Computed values

## AlRu on amorphous SiO2
r2SCAN with HSE06 band edges results
remark: a learned potential made the glass; doubtful
hole barrier: 5.245 eV

## RhAs on an AlGaN2 (10-10) substrate
r²SCAN results
interface energy: 1.95 J/m²

## HfN on an InGaAs2 (110) substrate
r2SCAN with HSE06 band edges results
remark: this method failed a lab check: a barrier's change between two contacts on one III–V crystal; this method failed a lab check: a barrier's change between two nitrides or other such compounds on Si or Ge
electron barrier: -0.04 eV
hole barrier: 0.56 eV

## a-B0.9La0.1O1.5/GaN insulator-semiconductor interface
r2SCAN with hybrid band edges results
remark: a learned potential made the glass; this method failed a lab check: barrier for electrons
electron barrier: 3.931 eV

## WSi2 on a H-terminated diamond (111) substrate
r²SCAN results
interface energy: 1.41 J/m²

## P4/mmm NbRu(101) on Pm-3m KMgF3(100)
r2SCAN+rVV10 with HSE06 band edges results
remark: this method failed a lab check: a barrier's change between two metals on one substrate
electron barrier: 3.47 eV
hole barrier: 6.33 eV

## cubic PrCd (110) grown on hexagonal Sr (0001)
r2SCAN+rVV10 results
work of separation: 1.28 J/m²
shortest distance across: 3.43 Å
contact potential: 0.46 eV

## Ge in place of Si at the interface of PtSi(001) on Si(001), 0.84×10¹⁴ per cm²
r²SCAN results
remark: an idealized interface; this method failed its lab check
segregation energy (from the interior of Si): -0.12 eV
segregation energy (from the interior of PtSi): -0.58 eV
partition energy (inside PtSi less inside Si): 0.46 eV

## P6/mmm YB2(11-20) on R3m BaTiO3(11-20)
r2SCAN+rVV10 with HSE06 band edges results
remark: this method failed a lab check: a barrier's change between two metals on one substrate
electron barrier: 0.28 eV
hole barrier: 3.39 eV

## hexagonal Ti (10-11) grown on cubic Ge (100)
r2SCAN+rVV10 results
remark: this method failed a lab check: work of separation
work of separation: 3.18 J/m²

## CoAl on a CdZnTe2 (110) substrate
r²SCAN results
interface energy: 1.31 J/m²

## CuPd (110)/La2O3 (0001)
r2SCAN+rVV10 results
spacing: 1.96 Å

## tetragonal CuGaTe2 (110)/cubic GaSb (110) stack
r2SCAN+rVV10 with HSE06 band edges results
remark: this method missed its lab check
conduction offset (film less substrate): 0.23 eV

## amorphous Ge0.8Ba0.2O1.8 on GaN
r²SCAN results
remark: a learned potential made the glass
insulator density: 4.186 g/cm³
insulator's optical permittivity: 2.776

## tetragonal TlAlF4 (001) grown on HfO2 (100) (Pca2_1)
r2SCAN+rVV10 results
work of separation: 0.26 J/m²
shortest distance across: 3.05 Å
interface dipole: -0.54 eV

## Al0.4375Ga0.5625Sb/In0.25Al0.375Ga0.375As0.0625Sb0.9375 on InAs0.5625Sb0.4375(001)
HSE06 + SOC results
electron barrier from the first layer into the second: -0.150 eV
hole barrier from the first layer into the second: 0.030 eV
theoretical first layer's gap: 0.824 eV
theoretical second layer's gap: 0.704 eV

## amorphous Ga0.6Y0.4O0.91N0.39 on InGaAs2
r²SCAN results
remark: a learned potential made the glass; this method failed its lab check
insulator density: 5.077 g/cm³
insulator's optical permittivity: 4.200

## crystalline Hf3AlC4 on amorphous ZrO2 with 4.5 O/nm² between them
r²SCAN results
remark: a learned potential made the glass
work function of the parted electrode: 4.981 eV

## monoclinic InGa3N4 (010) [wurtzite (11-20)]/hexagonal ZnO (11-20) stack
r2SCAN+rVV10 with HSE06 band edges results
valence offset (film less substrate): 1.00 eV
conduction offset (film less substrate): 0.66 eV

## Ni2Si on a Si (111) substrate, with Au segregation
r²SCAN results
interface energy: 0.63 J/m²

## cubic CsCl (100)/tetragonal InGaSb2 (001) [zincblende (100)] stack
r2SCAN+rVV10 with HSE06 band edges results
valence offset (film less substrate): -4.34 eV
conduction offset (film less substrate): 2.13 eV

## Ca5Ag3 on a Si (111) substrate
r²SCAN results
interface energy: 0.02 J/m²

## R-3c AlF3(10-14) on Fm-3m Al(110)
r2SCAN+rVV10 results
remark: this method missed its lab check
static permittivity of the film along the normal: 4.99

## hexagonal Ti5Si3 (10-10) grown on SnSe (100) (Pnma)
r2SCAN+rVV10 results
shortest distance across: 2.50 Å
interface dipole: 0.08 eV